Formula, Space group, Method, ρ0λ within the basal plane [10⁻¹⁶ Ω m²], ρ0λ along c [10⁻¹⁶ Ω m²], Poisson's ratio from the Hill-averaged bulk and shear moduli, Aggregate compressional wave velocity VP [km/s], S-wave velocity of the polycrystalline material [km/s], θD from elastic constants [K]
BaMgGa, P4/nmm, DFT-PBEsol, 14.29, 82.17, 0.256, 3.277, 1.876, 201.1